1. amorphous indium gallium zinc oxide with an atomic ratio of In:Ga:Zn = 5:1:6, O atom (bonded to 1 In, 1 Ga and 2 Zn; 2.70 Å from the defect) at an O vacancy holding one H (charge +1; as H on metal; the missing O was bonded to 2 In and 2 Zn; nearest metals In at 1.8 Å, In at 2.1 Å, Zn at 2.4 Å, Zn at 2.7 Å and Zn at 2.9 Å): LAK on r²SCAN geometries (remark: such values missed their lab check; a learned potential made the glass; includes a lasting rearrangement of the glass) nuclear quadrupole coupling constant C_Q of ¹⁷O -2.45 MHz
2. amorphous Ga-Zn oxide (Ga:Zn = 1:1), O atom (bonded to 2 Ga and 2 Zn; 3.72 Å from the defect) at interstitial H (charge +1; as a hydroxyl; nearest metals Ga at 2.4 Å, Zn at 2.4 Å, Ga at 3.0 Å, Zn at 3.1 Å and Zn at 3.5 Å): LAK on r²SCAN geometries (remark: such values missed their lab check; a learned potential made the glass; the sign means little, as η is near 1) nuclear quadrupole coupling constant C_Q of ¹⁷O -3.27 MHz
3. amorphous indium gallium zinc oxide with an atomic ratio of In:Ga:Zn = 4:1:1, O atom (bonded to 4 In; 3.92 Å from the defect) at an O vacancy with one H 3.7 Å away (charge -1; as H on metal; the missing O was bonded to 4 In; the metals nearest to the vacant site are Ga at 1.7 Å, In at 1.7 Å, In at 1.8 Å, In at 3.2 Å and Zn at 3.6 Å): LAK on r²SCAN geometries (remark: such values missed their lab check; a learned potential made the glass; it may ionize in a larger cell; metals trap two of the electrons, and in HSE06 such forms are almost never as stable as charge +1) nuclear quadrupole coupling constant C_Q of ¹⁷O -2.34 MHz
4. amorphous indium gallium oxide with an atomic In:Ga ratio of 3:1, O atom (bonded to 3 In; 3.67 Å from the defect) at an O vacancy holding one H (charge -1; as H on metal; the missing O was bonded to 3 In and 1 Ga; nearest metals Ga at 1.7 Å, In at 1.9 Å, In at 2.4 Å, In at 2.5 Å and In at 3.6 Å): r2SCAN meta-GGA (remark: such values missed their lab check; a learned potential made the glass; it may ionize in a larger cell; metals trap two of the electrons, and in HSE06 such forms are almost never as stable as charge +1) nuclear quadrupole coupling constant C_Q of ¹⁷O 4.13 MHz, η_Q 0.56
5. amorphous indium gallium oxide with an atomic In:Ga ratio of 1:5, O atom (bonded to 3 Ga; 2.83 Å from the defect) at interstitial H (charge -1; as a hydroxyl; nearest metals Ga at 2.2 Å, Ga at 2.3 Å, In at 2.7 Å, Ga at 3.3 Å and Ga at 3.6 Å): HSE06 on r²SCAN geometries (remark: such values missed their lab check; a learned potential made the glass; the structure isn't a minimum in HSE06; it may ionize in a larger cell; metals trap two of the electrons, and in HSE06 such forms are almost never as stable as charge +1) nuclear quadrupole coupling constant C_Q of ¹⁷O 6.35 MHz
6. amorphous indium gallium oxide with an atomic In:Ga ratio of 2:1, O atom (bonded to 3 In and 1 Ga at 2.12 to 2.34 Å), defect-free, melt-quenched sample 3: r2SCAN meta-GGA (remark: such values missed their lab check; a learned potential made the glass) nuclear quadrupole coupling constant C_Q of ¹⁷O -1.25 MHz, η_Q 0.57
7. amorphous gallium zinc oxide with an atomic Ga:Zn ratio of 5:1, O atom (bonded to 3 Ga and 1 Zn; to 3 Ga without the defect; 3.63 Å from the defect) at an O vacancy (charge +2; the missing O was bonded to 3 Ga; nearest metals Ga at 1.8 Å, Ga at 1.9 Å, Ga at 2.6 Å, Ga at 3.2 Å and Ga at 3.3 Å): HSE06 on r²SCAN geometries (remark: such values missed their lab check; a learned potential made the glass; includes a lasting rearrangement of the glass) nuclear quadrupole coupling constant C_Q of ¹⁷O 2.30 MHz
8. amorphous indium gallium zinc oxide with an atomic ratio of In:Ga:Zn = 1:3:6, O atom (bonded to 1 In, 1 Ga and 1 Zn; 2.73 Å from the defect) at an O vacancy holding one H (charge -1; as H on metal; the missing O was bonded to 1 In, 1 Ga and 2 Zn; nearest metals Zn at 1.6 Å, Zn at 1.8 Å, Ga at 2.2 Å, In at 2.3 Å and Zn at 2.6 Å): LAK on r²SCAN geometries (remark: such values missed their lab check; a learned potential made the glass; it may ionize in a larger cell; metals trap two of the electrons, and in HSE06 such forms are almost never as stable as charge +1) nuclear quadrupole coupling constant C_Q of ¹⁷O 5.36 MHz
9. amorphous indium gallium zinc oxide with an atomic ratio of In:Ga:Zn = 1:1:2, O atom (bonded to 1 Ga and 3 Zn; 3.60 Å from the defect) at interstitial H (charge -1; as a hydroxyl; nearest metals Zn at 2.4 Å, Zn at 2.5 Å, Zn at 2.5 Å, Ga at 2.5 Å and Zn at 2.9 Å): r2SCAN meta-GGA (remark: such values missed their lab check; a learned potential made the glass; it may ionize in a larger cell; metals trap two of the electrons, and in HSE06 such forms are almost never as stable as charge +1) nuclear quadrupole coupling constant C_Q of ¹⁷O -2.71 MHz, η_Q 0.54
10. amorphous phase of InGaZnO4 (3 K/ps quench), O atom (bonded to 3 In; 3.54 Å from the defect) at an O vacancy holding one H (charge -1; as H on metal; the missing O was bonded to 1 In, 1 Ga and 2 Zn; nearest metals Zn at 1.3 Å, Ga at 1.9 Å, Zn at 1.9 Å, In at 2.6 Å and Ga at 3.2 Å): LAK on r²SCAN geometries (remark: such values missed their lab check; a learned potential made the glass; it may ionize in a larger cell; metals trap two of the electrons, and in HSE06 such forms are almost never as stable as charge +1) nuclear quadrupole coupling constant C_Q of ¹⁷O 3.65 MHz
11. amorphous In-Ga oxide (In:Ga = 1:2), O atom (bonded to 2 Ga; 3.58 Å from the defect) at an O vacancy (charge +2; the missing O was bonded to 2 In and 1 Ga; nearest metals In at 2.2 Å, In at 2.3 Å, Ga at 2.8 Å, Ga at 3.3 Å and Ga at 3.5 Å): LAK on r²SCAN geometries (remark: such values missed their lab check; a learned potential made the glass; includes a lasting rearrangement of the glass) nuclear quadrupole coupling constant C_Q of ¹⁷O 4.63 MHz
12. amorphous indium gallium zinc oxide with an atomic ratio of In:Ga:Zn = 1:4:1, O atom (neighbours Ga at 1.86 Å (which has 4 O), Ga at 1.96 Å (3 O), In at 2.14 Å (6 O); 2.28 Å from the defect) at an O vacancy (charge 0; the missing O was bonded to 3 Ga; nearest metals Ga at 1.2 Å, Ga at 1.7 Å, Ga at 3.0 Å, Zn at 3.1 Å and Ga at 3.5 Å): LAK on r²SCAN geometries (remark: such values missed their lab check; a learned potential made the glass) nuclear quadrupole coupling constant C_Q of ¹⁷O 5.17 MHz, η_Q 0.68
13. amorphous indium gallium zinc oxide with an atomic ratio of In:Ga:Zn = 2:3:1, O atom (bonded to 3 Ga and 1 Zn; to 2 Ga and 1 Zn without the defect; 3.14 Å from the defect) at an O vacancy holding one H (charge -1; as H on metal; the missing O was bonded to 1 In, 2 Ga and 1 Zn; nearest metals Zn at 1.6 Å, Ga at 2.0 Å, Ga at 2.1 Å, In at 2.5 Å and Ga at 2.9 Å): LAK on r²SCAN geometries (remark: such values missed their lab check; a learned potential made the glass; it may ionize in a larger cell; metals trap two of the electrons, and in HSE06 such forms are almost never as stable as charge +1) nuclear quadrupole coupling constant C_Q of ¹⁷O -2.43 MHz
14. amorphous indium zinc oxide with an atomic In:Zn ratio of 5:1, O atom (bonded to 4 In; 3.37 Å from the defect) at an O vacancy holding two H (charge 0; as two H on metals; the missing O was bonded to 2 In and 1 Zn; nearest metals Zn at 2.0 Å, In at 2.2 Å, In at 2.5 Å, Zn at 2.7 Å and In at 3.5 Å): r2SCAN meta-GGA (remark: such values missed their lab check; a learned potential made the glass; includes a lasting rearrangement of the glass) nuclear quadrupole coupling constant C_Q of ¹⁷O -4.50 MHz, η_Q 0.11
15. amorphous indium zinc oxide with an atomic In:Zn ratio of 2:1, O atom (bonded to 3 In and 1 Zn; 2.85 Å from the defect) at an O vacancy holding one H (charge +1; as H on metal; the missing O was bonded to 3 In; nearest metals In at 2.0 Å, In at 2.3 Å, In at 3.4 Å, In at 3.6 Å and In at 3.8 Å): r2SCAN meta-GGA (remark: such values missed their lab check; a learned potential made the glass) nuclear quadrupole coupling constant C_Q of ¹⁷O 3.51 MHz, η_Q 0.40
16. amorphous indium gallium zinc oxide with an atomic ratio of In:Ga:Zn = 3:1:1, O atom (bonded to 3 In and 1 Zn at 1.97 to 2.26 Å), defect-free, melt-quenched sample 5: r2SCAN meta-GGA (remark: such values missed their lab check; a learned potential made the glass; the sign means little, as η is near 1) nuclear quadrupole coupling constant C_Q of ¹⁷O -1.41 MHz, η_Q 0.91
17. amorphous indium gallium zinc oxide with an atomic ratio of In:Ga:Zn = 2:1:3, O atom (bonded to 2 In and 2 Zn; 3.64 Å from the defect) at interstitial H (charge +1; as a hydroxyl; nearest metals Zn at 2.4 Å, Zn at 2.5 Å, In at 2.5 Å, Ga at 2.7 Å and In at 2.7 Å): r2SCAN meta-GGA (remark: such values missed their lab check; a learned potential made the glass; includes a lasting rearrangement of the glass; the sign means little, as η is near 1) nuclear quadrupole coupling constant C_Q of ¹⁷O 2.26 MHz, η_Q 0.96
18. amorphous In-Zn oxide (In:Zn = 1:5), O atom (bonded to 4 Zn; 2.60 Å from the defect) at interstitial H (charge -1; as H on metal; nearest metals Zn at 1.7 Å, Zn at 1.7 Å, Zn at 1.7 Å, Zn at 3.3 Å and Zn at 3.4 Å): LAK on r²SCAN geometries (remark: such values missed their lab check; a learned potential made the glass; usually not the lowest form at this charge) nuclear quadrupole coupling constant C_Q of ¹⁷O 2.63 MHz
19. amorphous indium zinc oxide with an atomic In:Zn ratio of 1:3, O atom (bonded to 1 In and 2 Zn at 1.92 to 2.05 Å), defect-free, melt-quenched sample 7: HSE06 on r²SCAN geometries (remark: such values missed their lab check; a learned potential made the glass) nuclear quadrupole coupling constant C_Q of ¹⁷O 3.72 MHz
20. a-Ga2O3, O atom (bonded to 3 Ga; 2.66 Å from the defect) at an O vacancy holding one H (charge -1; as H on metal; the missing O was bonded to 3 Ga; nearest metals Ga at 1.9 Å, Ga at 2.0 Å, Ga at 2.2 Å, Ga at 3.0 Å and Ga at 3.2 Å): LAK on r²SCAN geometries (remark: such values missed their lab check; a learned potential made the glass; metals trap two of the electrons) nuclear quadrupole coupling constant C_Q of ¹⁷O 5.94 MHz
21. amorphous indium gallium zinc oxide with an atomic ratio of In:Ga:Zn = 1:3:2, O atom (bonded to 2 In and 2 Zn; 2.96 Å from the defect) at an O vacancy (charge 0; the missing O was bonded to 1 In and 2 Ga; nearest metals Ga at 1.6 Å, Ga at 1.8 Å, In at 2.5 Å, Ga at 3.0 Å and Zn at 3.2 Å): r2SCAN meta-GGA (remark: such values missed their lab check; a learned potential made the glass) nuclear quadrupole coupling constant C_Q of ¹⁷O -2.40 MHz, η_Q 0.66
22. amorphous indium gallium zinc oxide with an atomic ratio of In:Ga:Zn = 10:1:1, O atom (bonded to 3 In and 1 Ga; 3.53 Å from the defect) at interstitial H (charge -1; as H on metal; nearest metals In at 1.8 Å, Ga at 2.3 Å, In at 2.9 Å, In at 2.9 Å and In at 3.7 Å): r2SCAN meta-GGA (remark: such values missed their lab check; a learned potential made the glass; usually not the lowest form at this charge) nuclear quadrupole coupling constant C_Q of ¹⁷O -1.67 MHz, η_Q 0.89
23. a-In2O3, O atom (bonded to 5 In at 2.13 to 2.54 Å), defect-free, melt-quenched sample 5: HSE06 on r²SCAN geometries (remark: such values missed their lab check; a learned potential made the glass; the sign means little, as η is near 1) nuclear quadrupole coupling constant C_Q of ¹⁷O 3.34 MHz
24. amorphous indium gallium zinc oxide with an atomic ratio of In:Ga:Zn = 2:1:1, O atom (bonded to 3 In and 1 Ga; 3.56 Å from the defect) at an O vacancy with one H 2.6 Å away (charge -1; as H on metal; the missing O was bonded to 3 In; the metals nearest to the vacant site are In at 1.7 Å, In at 1.8 Å, In at 2.3 Å, In at 3.1 Å and Ga at 3.4 Å): LAK on r²SCAN geometries (remark: such values missed their lab check; a learned potential made the glass; it may ionize in a larger cell; metals trap two of the electrons, and in HSE06 such forms are almost never as stable as charge +1) nuclear quadrupole coupling constant C_Q of ¹⁷O 1.92 MHz